Calculated properties

r²SCAN run on Ru4Zn2SnGe in P4/mmm, Pb substituting for Sn, 1 in 4 finished: unit-cell parameter a = 4.300 angstrom, lattice constant c = 6.154 angstrom, mean distance between the dopant and its 14 nearest neighbours = 2.868 angstrom, per-atom volume change ΔV/V0 = 0.683 %